We ran r2SCAN+D3(BJ) on a (11-20)-oriented surface of AsGa5NP3 (space group R3m, no. 160) (slab thickness = 7.5 Å) and found that its ionization energy is 5.53 eV.
When the (010) surface of Y4CoPd (space group C2/c) (13.1 Å film) is calculated with r2SCAN+rVV10, the E_vac − EF is 3.14 eV.
When Re2SSe3 (space group P-1, no. 2) is calculated with HSE06+D3, the V/N is 20.1 Å3/atom.
We ran HSE on a (11-20)-oriented surface of HfP2Y (space group R-3m, no. 166) (slab thickness = 7.6 Å) and found that its N(E) within ~0.2 eV of EF is 0.326 states/eV per atom.
We ran HSE on substitutional Re on the Zr site in OZr3 (space group P6322, no. 182) (1-in-18 replacement) and found that its substitution energy E_sub is 2.27 eV.
When a neutral missing Ba atom in Ba2Ge4PdPt3 (space group P-4m2, no. 115) (30-atom cell, chemical potentials of the pure elements) is calculated with r²SCAN, the E_f is 3.73 eV.
When a neutral Hf vacancy in ScHf2Pt9 (space group P4/mmm) (24-atom cell, from the pure elements) is calculated with r²SCAN, the E_f is 5.55 eV.
When substitutional Bi on the Se site in a sheet of NbS3SeW (1-in-6 replacement) is calculated with r²SCAN, the N(E) within ~0.4 eV of EF is 0.396 states/eV per atom.
When Al2PZr6 (space group P-62m, no. 189) is calculated with PET-OMat-S (machine-learned potential), the VRH shear modulus G is 51.68 GPa, the Hill Young's modulus EH is 133.9 GPa, the single-crystal elastic constant C11 is 177.1 GPa, the single-crystal elastic constant C12 is 65.40 GPa, the single-crystal elastic constant C13 is 88.39 GPa and the single-crystal elastic constant C33 is 145.8 GPa.
When a (001)-oriented surface of Br3K2Tl (space group Immm, no. 71) (slab thickness = 20.9 Å) is calculated with r²SCAN, the γ_surf is 0.25 J/m^2.
We ran SevenNet-0 (machine-learned potential) on CoGeZr (space group P4/nmm, no. 129) and found that its V/N is 15.9 Å3/atom.
We ran r2SCAN+SOC on Pb4Se5Sn (space group C2/m, no. 12) (remark: doubtful: it includes the strain energy of another functional's geometry) and found that its heat of formation is -0.54 eV per atom.
We ran GGA-PBEsol on a (10-10)-cut slab of Co3GeHf2 (approximately 9 Å thick, indexed in the ordered unit cell, with Cu on the outermost Co sites) and found that its N(E) within ~0.2 eV of EF is 0.807 states/eV per atom.
When L1₂-ordered AgPt3 is calculated with rev-vdW-DF2, the N(E) within ~0.4 eV of EF is 0.890 states/eV per atom.
When GeLa2MoO8 (space group I-4, no. 82) is calculated with AM05, the computed largest energy gap near the Fermi level is 2.519 eV and the computed highest occupied to lowest unoccupied eigenvalue gap is 2.519 eV.
We ran r2SCAN+D3(BJ) on HfSe2Te4TiZr (space group Cm, no. 8) and found that its N(E) within ~0.4 eV of EF is 0.272 states/eV per atom and its mixing energy relative to HfZrTiTe6 and HfZrTiSe6 in the Cm structure is -0.467 meV atom⁻¹.
We ran TM on Cr2ScTe4 (space group C2/m, no. 12) and found that its net magnetic moment μ is 1.00 μB/atom.
When GeO8SiSnZr (space group I-4m2, no. 119) is calculated with r²SCAN, the single-crystal elastic constant C44 is 91.47 GPa, the mixing energy relative to Sn2SiGeO8 and Zr2SiGeO8 in the I-4m2 structure is 0.886 meV atom⁻¹, the Hill-averaged Poisson ratio is 0.305, the vL (polycrystal) is 7.867 km s⁻¹, the polycrystalline shear wave velocity is 4.167 km s⁻¹ and the Debye temperature from elastic constants is 618.5 K.
When substitutional Cl on the S site (site 1 of 4) in S8TiVZr2 (space group P-3m1, no. 164) (1-in-24 replacement) is calculated with HSE06+D3(BJ) (remark: doubtful: the cells may differ in a second way, such as a distortion that only some of them made, so their differences needn't come from the stated change), the computed largest energy gap near the Fermi level is 0.532 eV and the highest spin magnetic moment among all atomic sites is 1.204 Bohr magnetons.
We ran GGA-PBEsol on a (100)-oriented surface of FeLaMnSi2 (space group I-4m2, no. 119) (slab thickness = 7.9 Å) and found that its γ_surf is 1.91 J/m^2.
When Te substituting for Bi in Rb2KAu3Bi2 (space group R-3m) (1 in 8) is calculated with LDA (remark: doubtful), the net spin magnetic moment per cell is 0.000 Bohr magnetons and the highest spin magnetic moment among all atomic sites is 0.000 Bohr magnetons.
When a (10-10)-oriented surface of HgO2Zn (space group R-3m, no. 166) (slab thickness = 3.7 Å) is calculated with GGA-PBEsol, the E_vac − EF is 5.18 eV.
When a (11-20)-oriented surface of Au4CaIn2Mg (space group R-3m, no. 166) (slab thickness = 7.1 Å) is calculated with r²SCAN, the computed band gap is 0.00 eV.
We ran r²SCAN on substitutional Co on the Bi site in Bi2O6Sr (space group P-31m, no. 162) (1-in-6 replacement) and found that its substitution energy E_sub is 0.98 eV.